Computed values

r2SCAN predicts that the (103) surface of Ba3Y2O6 (I4/mmm) (ending in Ba over 2 O) has a shift of the outer Ba atoms toward the vacuum, relative to the slab midplane of -0.22 Å.